Computed values

Calculations on a neutral vacant aluminum site (Va_Al) (10-fold site) in YAg6Al4 (P-6m2) (33-atom cell, from the pure elements) with DFT-HSE06 (remark: doubtful: it includes the strain energy of another functional's geometry) yield a defect formation energy of 1.19 eV.

With HSE12, we obtain for a (10-10) slab of RuCoCu (P-3m1) (4.5 Å film) (remark: doubtful: it includes the strain energy of another functional's geometry) a surface energy γ of 2.27 J m-2.

Calculations on a neutral Li-on-Na antisite in NaLi2InF6 (R3) (40-atom cell) with DFT-r2SCAN yield a computed largest gap near EF of 6.201 eV and a computed HOMO-LUMO energy gap ΔEHL of 6.201 eV.

With r²SCAN+rVV10, we obtain for a (101) slab of La2Hf2O5Se2 (I4/mmm) (4.0 Å film) an electron affinity (EA) of 2.30 eV.

With DFT (LDA), we obtain for cadmium incorporated on the germanium sublattice (Cd_Ge) in magnesium germanium phosphide (MgGeP2) (I-42d) (1 in 8) a computed largest gap near EF of 1.351 eV and a computed HOMO-LUMO energy gap ΔEHL of 0.000 eV. When undoped MgGeP2 (sphalerite, F-43m) is measured, the band gap is 2.0 eV.

Calculations on silver incorporated on the manganese sublattice (Ag_Mn) in MnZn2WO6 (R3) (1 in 4) with DFT-HSE06 (remark: not the ground state) yield a computed largest gap near EF of 2.360 eV, a computed HOMO-LUMO energy gap ΔEHL of 0.000 eV, a net spin magnetisation per cell of 14 Bohr magnetons and a maximum spin magnetic moment on a single atom of 4.346 Bohr magnetons.

Calculations on a (100) slab of IrPt8 (I4/mmm) (8.3 Å film) with vdW-DF-cx yield a work function φ of 5.60 eV.

Calculations on a (100) slab of In5PAs2Sb2 (I-4m2) (8.8 Å film) with DFT-r2SCAN yield a surface energy γ of 0.50 J m-2.